Compound; Space group; Case; Theory; Remark; Result
a 3-atom Re cluster on Mo(110), with half a layer of O in threefold hollows (2×1); -; lowest form found, including any reaction with the surface; RPBE; "the same calculation in r2SCAN+rVV10 missed its lab check; it reacts with the surface, and a lower structure may well be missing"; "energy gain per atom on clustering of isolated adatoms (positive if clustering is favorable) 1.29 eV; energy per atom above the bulk-metal reference 1.49 eV; average energy per atom needed to remove all atoms of the cluster from the surface to vacuum as free atoms 5.55 eV"
amorphous InGaZnO₄ surface carrying 6.9 × 10¹⁴ OH/cm²; -; "band of the bend of OH bonded to Ga (the lower in wavenumber of 2 such; one mode per cell) at the reacting site after the step O-ZrCl3* + H2O → O-ZrCl2(OH)* + HCl (earlier: ZrCl4 binds at O-H and loses Cl as HCl), 1.2 nm² cell"; rev-vdW-DF2; "not checked against measurements; one small patch, and a learned potential made the glass; other bonds also changed, which the equation doesn't show; the product may have lower forms"; IIR per cell (E ⊥ surface) 5.2 km/mol
reconstructed clean β-Si₃N₄(0001); -; recoil ejection of Si from the surface, kick 25° from the outward normal at a random open azimuth to the Si atom, which has 3 Si-N bonds to the surface and lies 0.66 Å below the highest atom, 1.50 nm² cell at 0 K; r2SCAN molecular dynamics; not checked against measurements; "estimated final outward KE of escaped SiN following a recoil of 19.74 eV 0.85 eV; estimated final outward KE of escaped SiN following a recoil of 20.83 eV 1.20 eV"
the transition state of the gas-phase protolysis Ti(CH3)2Cp2 + N2H4 → Ti(NH2NH)(CH3)2Cp + CpH; -; singlet path; ωB97X-D3(BJ); -; "Ti-C distance (breaking bond) 3.81 Å; Ti–C Mayer BO (bond being broken) 0.12; H-N distance (breaking bond) 1.30 Å; H–N Mayer BO (bond being broken) 0.38; d(Ti–N) of the forming bond 2.02 Å; Mayer bond order between the bond-forming Ti and N atoms 1.17"
thermal atomic layer deposition of rhodium on the Rh(111) surface with Rh(Me-amd)(CO)₂ followed by NH₃ and then H₂; -; doses: 10 Pa for 2 s then 100 Pa for 10 s then 100 Pa for 10 s, with 5 s purges, Me-amd: N,N'-dimethylacetamidinate; a mean-field microkinetic model on rev-vdW-DF2 (worse than guessing on published processes); "this model missed its lab check; the model has no sink for the precursor's carbon, so any that stays limits growth; no growth of Rh; that may be false, as this functional puts deposition too far uphill"; net areal density of Rh atoms added per cycle at 200 °C 0.0057 atoms/nm²
rhombohedral lanthanum aluminum oxide; R3̄c; copper replacing aluminum (Cu_Al), net spin 1 μB at charge -1 and 0 μB at charge -2; r²SCAN; such values missed their lab check; emission FWHM at 0 K for hole capture in charge state -2 0.52 eV
ferroelectric lithium tantalate; -; palladium replacing tantalum (Pd_Ta); DD-RSH-CAM; -; "closest palladium–oxygen distance, charge state +3 1.93 Å; distance of the Pd atom from the lattice site, charge +3 0.21 Å; closest palladium–oxygen distance, charge state +2 1.93 Å; distance of the Pd atom from the lattice site, charge +2 0.21 Å; closest palladium–oxygen distance, charge state +1 1.93 Å; distance of the Pd atom from the lattice site, charge +1 0.18 Å"
amorphous In₂O₃; -; O atom (bonded to 3 In at 2.10 to 2.11 Å), defect-free, quenched sample 7; r2SCAN with semicore states; "such values missed their lab check; a learned potential made the glass"; ¹⁷O quadrupolar coupling constant C_Q 4.29 MHz
SiH₂Cl* on Si-terminated C54-TiSi₂(111) with 4.4 preadsorbed CH₃CH(CH₃)O* per nm²; -; 1.36 nm² cell; rev-vdW-DF2; "the surface itself rearranges; the layer rearranges into a higher form than its reference, and a lower one may exist; the layer has a lower arrangement that the search missed; the search may have missed a lower arrangement of the layer"; "net adsorbate charge (Bader partitioning of the electron density) -0.94 e; adsorption-induced work function change 0.39 eV; highest adsorbate normal-mode frequency (harmonic approximation) 1526 cm-1"
sapphire (aluminium oxide); -; iron at an interstitial site (Feᵢ), net spin 0 μB at charge +2 and 1 μB at charge +1, in a metastable form at charge +1; HISS + one-dimensional multiphonon theory with HSE06 coupling; "the spin is unsure; a lower electronic state was found; from an extrapolated curve; other routes probably dominate; depends on where the coupling is taken; such values missed their lab check badly, and real capture can be far faster"; direct MPE electron capture cross section at 300 K (initial charge +2) 2.8e-18 cm²
zinc-blende indium(III) phosphide; -; phosphorus–cadmium defect pair (P_In–Cd_In), in its lowest form at each charge; HSE; -; "ΔE^f (q = -1, EF = Ev, hydrostatic, ΔV/V0 = -1.5%) -86 meV; strain-induced change in formation energy of the defect in charge state -1 with the Fermi level at the valence band maximum, most favourable orientation, (001) biaxial strain of -2% -201 meV; ΔE_form (-1% strain, uniaxial stress ∥ [110], q = -1, EF at VBM, most stable orientation) -113 meV; ΔE_form (+1% strain, uniaxial stress ∥ [110], q = -1, EF at VBM, most stable orientation) -45 meV"
As vacancy near the interface of pseudomorphic In₀.₅Al₀.₅As on In₀.₅Ga₀.₅As(001); -; 8.1 Å into the In0.5Al0.5As from interface 2, at a site bonded to 2 Al + 2 In; HSE; "one site in one model; one charge is only metastable; the defect moves or rebonds away from this site; not converged with the cell's size; this method missed its lab check; includes rebonding"; ΔQ (-1/-3) 19.0 amu^½ Å
amorphous In-Ga-Zn oxide (In:Ga:Zn = 2:1:1); -; In atom (bonded to 6 O at 2.08 to 2.58 Å), defect-free, quenched sample 8; r2SCAN with semicore states; "such values missed their lab check, which had only other elements; a learned potential made the glass"; QCC C_Q for In-115 238 MHz
dissociation of adsorbed CCCH(O)O into adsorbed CCCHO and O on Ir(100); -; -; rev-vdW-DF2; not checked against measurements; reaction energy for separately adsorbed reactants and products -0.79 eV
rhombohedral barium titanium oxide; -; carbon replacing titanium (C_Ti); DD-RSH-CAM; -; lower limit of the stable charge states 0.00 e
O-covered Pt(111) (0.25 ML, fcc sites, 2×2); -; "O atom (in C9H9O3Ru; bonded to C; O-C 1.17 Å; one of 2 alike) of the adsorbed product of the step Ru(dmbd)(CO)3 → C9H9O3Ru* + H* (Ru(dmbd)(CO)3 dissociates at a C-H bond of one of the diene's methyls; dmbd = 2,3-dimethylbutadiene), coverage 0.94 per nm²"; r2SCAN on r2SCAN+rVV10 geometries; "the program warned about the relaxation's electronic state; the product may have lower forms"; "Bader effective charge of oxygen in the ground state -1.13 e; final-state partial charge on O from Bader analysis, including the charge of the core hole -0.73 e; Bader electrons gained by the adsorbate upon core-hole creation (overestimates the charge transfer) 0.85; CLS_max − CLS_min for O 1s over like atoms (initial state) 0.16 eV"
silicon (100) surface (2×1) whose dimers each carry one hydrogen atom and one NH₂ group, with all the groups on the same side of the row; -; "surface Si atom (bonded to N and 2 Si, and to O of the adsorbate; 1.5 Å below the adsorbate-free surface's top heavy atom) beside reacted hexafluoroacetylacetone (enol) (inserted into a surface Si-Si bond), coverage 0.85 per nm²"; PBEsol ΔSCF on r2SCAN+rVV10 geometries; "its lab check passed, but had no case like this; other products may be lower"; "EB(Si 2p3/2) (adsorbate-free surface E_vac = 0, calibrated to one experimental line) 104.86 eV; Si 2p3/2 binding energy shift relative to the substrate peak 1.47 eV"
α-quartz GeO2; P3121; vacancy of Ge next to a vacancy of O, charge +1, spin 1/2, about C1 symmetry; r2SCAN on HSE06 geometries; -; "total spin population on the Ge atoms -0.01 electrons; total spin population on the O atoms 1.01 electrons"
bromine-covered silicon (001) 2×1 surface; -; neutral Te atom on Si's site, 2.36 nm² cell; HSE06-D3(BJ)//r2SCAN+rVV10; "r2SCAN+rVV10 missed its lab check; its electronic state is in doubt"; ΔE_seg(9→1), site Br lost to the gas phase as ½ Br₂, negative = favourable -0.35 eV
galena (lead sulphide); Fm3̄m; platinum replacing lead (Pt_Pb); DD-RSH-CAM; -; "closest platinum–sulfur distance, charge state 0 2.39 Å; distance of the Pt atom from the lattice site, charge 0 0.00 Å; closest platinum–sulfur distance, charge state -2 2.29 Å; distance of the Pt atom from the lattice site, charge -2 1.72 Å"
reaction Ru(PhEt)(chd)* → Ru(chd)* + PhEt* on Ru(10-15) precovered with 5.9 CO per nm²; -; 1.69 nm² cell, PhEt: ethylbenzene, chd: 1,3-cyclohexadiene; harmonic transition-state theory on r2SCAN+rVV10//rev-vdW-DF2; "the same calculation in rev-vdW-DF2 missed its lab check on clean surfaces' barriers; may be too fast, as any rise to the separated fragments isn't counted"; log10 of the reactive uptake coefficient at 300 °C, excluding site blocking by the layer 0.0
P at an Ta site in a-Ru₅₀Ta₅₀; -; mean over sites; PBEsol on r2SCAN geometries; "not checked against measurements; a learned potential made the glass; only 2 sites gave a value; sites were chosen for an easy hop of the host's atom"; hopping barrier to a neighbouring vacant Ta site 0.40 eV
Si₂H₆ over fluorinated rutile TiO₂(110) bearing F at 5.2 nm⁻² in terminal and 5.2 nm⁻² in bridging sites; -; coverage 0.87 per nm², reacted: split into SiH2F2 (with F2 from the surface, unbound) and SiH4 (unbound), 1 Si-H and 1 Si-Si bonds opened and 1 Si-H bond formed; r2SCAN+rVV10; "not checked against measurements; electrons probably enter the slab's conduction band, so it's sensitive to the cell and method; depends on the slab's thickness; the surface is metastable, as it has a lower form; other products may be lower"; reactive chemisorption energy, gas-phase reference (negative = exothermic) -2.58 eV
the aqueous cleavage of the Si-C bond of SiF3-CH2SiH3 (a cluster model of SiC or SiCO) by two HF; -; 3 further explicit waters, etchant at 1 mol/L, its parts already together, associative path; ωB97M-V/SMD//B3LYP-D4; this method missed its lab check; "Gibbs free energy of the reactant complex relative to the separated reactants at 25 °C 28.3 kJ mol⁻¹; ΔG_TS1 referenced to the separate reactants (Si–F bond making and H transfer, T = 25 °C) 42.6 kJ mol⁻¹; ΔG(separated reactants → intermediate adduct) at 25 °C 29.1 kJ mol⁻¹; Gibbs energy of the second transition state relative to the separated reactants, Si–F forms, Si–C breaks and H transfer, 25 °C 139.9 kJ mol⁻¹; ΔGPC relative to isolated reactants (T = 25 °C) -84.7 kJ mol⁻¹"